DFT results

When FeNbO4 [Cmmm, No. 65] (+1% equibiaxial strain in (001)) is calculated with PBEsol (remark: not the ground state), the largest local magnetic moment (spin contribution) is 3.730 μB, the strain energy Es is 2.236 meV atom⁻¹ and the mean in-plane stress (negative in compression) is 3.238 GPa.
We ran HSEsol on Pb2ZrTiO6 [I4/m] and found that its calculated electronic band gap is 3.22 eV.
When Co8GeSi7 [R3] (+5.4% shear strain between [0001] and [1-100]) is calculated with PBEsol, the calculated electronic band gap is 0.00 eV.
We ran LDA on Ga3AlN3P [P3m1, No. 156] and found that its average DOS within approximately ±0.2 eV of the Fermi level is 0.057 states/eV per atom.
When TbIn2Ga [Fm-3m, No. 225] is calculated with MACE-MPA-0 (machine-learned potential), the wavenumber of the lowest-lying optical phonon at the Brillouin zone centre (negative if imaginary) is 53.89 cm-1.
When Pb2SbF [P4/mmm, No. 123] is calculated with SevenNet-0 (machine-learned potential) (remark: without LO-TO splitting), the highest Γ-point phonon frequency is 88 cm-1.
We ran PET-OMAD-S+D3(BJ) (machine-learned potential) on Y3Ge6N11 [P4bm, No. 100] (+1% equibiaxial strain in (001)) and found that its average volume per atom is 13.0 Å3/atom.
We ran PBEsol on YInN2 [C2/m] (+2% uniaxial strain along [100]) and found that its strain energy Es is 4.230 meV atom⁻¹ and its uniaxial stress (+ tensile, − compressive) is 5.071 GPa.
We ran r²SCAN on Ga5AlSb6 [P3m1] (-0.75% biaxial strain in the (11-20) plane) and found that its strain energy Es is 1.391 meV atom⁻¹ and its mean in-plane stress (negative in compression) is -0.945 GPa.
We ran PET-OMat-S (machine-learned potential) on Nb3MoN4 [P-6m2] (remark: without LO-TO splitting) and found that its highest Γ-point phonon frequency is 657 cm-1.
When PbSi7C8 [R3m, No. 160] (+1% equibiaxial strain in (0001)) is calculated with PET-OMat-S (machine-learned potential), the strain energy Es is 3.176 meV atom⁻¹ and the mean in-plane stress (negative in compression) is 4.424 GPa.
We ran PBE on SrMgCl4 [Cmc21, No. 36] and found that its E_form is -2.15 eV/atom.
When Mg7V [I4/mmm] is calculated with PBE, the E_form is 0.15 eV/atom.
When Li3AsO4 [Pmn21, No. 31] is calculated with r²SCAN+D4, the harmonic mean of the directional hole effective masses is 3.040 m₀.
When Zn5S3Se2 [R3m] is calculated with PBEsol, the CBM effective mass is 0.14 m₀.
We ran PET-MAD-S 1.6 (machine-learned potential) on YP [P63/mmc, No. 194] and found that its E_form is -1.65 eV/atom. Experimentally, YP (NaCl type, Fm-3m) has a formation enthalpy of -73.7 kcal/mol.
When AlBNP [P3m1] (on the lattice of AlBNAs) is calculated with SevenNet-0 (machine-learned potential), the elastic stiffness coefficient c44 is 39.85 GPa, the ν (Hill average) is 0.297, the longitudinal acoustic velocity (polycrystalline average) is 7.607 km/s, the vt (polycrystal) is 4.087 km/s and the Debye temperature (elastic) is 583.7 K.
When ScInGa2O6 [P3m1, No. 156] (2 GPa) is calculated with HSEsol, the calculated minimum direct energy gap is 3.637 eV.
We ran HSE06 on ordered AlSe0.5S0.5 [P3m1, No. 156] (+1.6% equibiaxial strain in (0001)) and found that its calculated minimum direct energy gap is 2.944 eV.
We ran MS2 on gamma′-Ni3Ga and found that its average DOS within approximately ±0.2 eV of the Fermi level is 0.388 states/eV per atom, its mean Fermi speed is 3.277 10⁵ m/s, its spin polarisation near the Fermi level is -45.90 % and its largest local magnetic moment (spin contribution) is 0.422 μB.
We ran PBEsol on AuZn3 [Pm-3m, No. 221] (remark: without LO-TO splitting) and found that its highest Γ-point phonon frequency is 177 cm-1.
When InGaAlP3 [P3m1, No. 156] (sheared by +2.4% between the [1-100] and [0001] axes) is calculated with LDA, the CBM effective mass is 0.11 m₀.
When TaVN2 [Imm2, No. 44] is calculated with PBE (remark: without LO-TO splitting), the highest Γ-point phonon frequency is 700 cm-1.
We ran LDA on 2H-SiC [P63mc, No. 186] (initial structure: wurtzite) and found that its relative energy E_rel vs. the P63mc (form 1) polymorph is 3.00 meV atom⁻¹.
We ran PBE on rock-salt ScN [Fm-3m] and found that its longitudinal acoustic velocity (polycrystalline average) is 9.778 km/s, its vt (polycrystal) is 6.076 km/s and its Debye temperature (elastic) is 883.0 K. In experiments on it, the Debye temperature is 721 K.
We ran CHGNet 0.3.0 (machine-learned potential) on Mg6CuSn [Amm2, No. 38] (+2% equibiaxial strain in (001)) and found that its average volume per atom is 21.5 Å3/atom.
When Cd2HfSnO6 [R3, No. 146] is calculated with PBE, the wavenumber of the lowest-lying optical phonon at the Brillouin zone centre (negative if imaginary) is 73.63 cm-1.
We ran PET-OMat-S (machine-learned potential) on ordered Cd0.5Hg0.5Se [P-4m2, No. 115] (-3% equibiaxial strain in (001)) (remark: without LO-TO splitting) and found that its highest Γ-point phonon frequency is 167 cm-1.
We ran HSE06 on InAlO3 [R3c] and found that its calculated electronic band gap is 3.87 eV.
We ran PBE+D3(BJ)-ATM on YScSi2O7 [C2] (+1% uniaxial strain along [100]) and found that its calculated electronic band gap is 4.72 eV.
When LiMgAgSn [F-43m, No. 216] is calculated with WC, the average DOS within approximately ±0.2 eV of the Fermi level is 0.191 states/eV per atom and the mean Fermi speed is 8.954 10⁵ m/s.
When NaIn [C2/m, No. 12] is calculated with LDA (remark: doubtful: it includes the strain energy of another functional's geometry), the E_form is -0.08 eV/atom.